Simulation summary

Q: What does r2SCAN+rVV10 give for HfCl4 adsorbed on a full inhibitor layer of benzotriazole (bound by benzotriazole → C6H4N3* + ½ H2; 4.7 per nm²) on bare Cu(111) (1.48 nm² cell) (remark: not checked against measurements)?
A: The molecular adsorption energy (negative if bound) is -0.34 eV.

Q: What does rev-vdW-DF2//r2SCAN+rVV10 give for Mo(CO)6 adsorbed on a full inhibitor layer of trimethoxy(propyl)silane (bound by Si(nPr)(OMe)3 → SiC5H13O2* + CH2O* + ½ H2; 2.0 per nm²) on bare W(110) (1.48 nm² cell) (remark: not checked against measurements)?
A: The molecular adsorption energy (negative if bound) is -0.56 eV.